Computed values

According to AM05, the (11-20) face of rubidium platinum arsenide Rb4PtAs2 (space group R-3m) (11.6 Å thick layer) (remark: doubtful: it includes the strain energy of another functional's geometry) has a surface energy of 0.28 J/m².
According to PET-OMAD-S (machine-learned potential), the (100) surface of Ca3N2 (space group C2/m) (19.4 Å film) has a surface energy of 0.78 J/m².